Formula	Symmetry	Method	Result
ordered Sc0.8In0.2N	R-3m, no. 166	r²SCAN	theoretical density 5.21 g cm⁻³; cohesive energy 5.96 eV atom⁻¹
ZrTa2O7	C2/c, no. 15	r²SCAN	E_f -3.3 eV atom⁻¹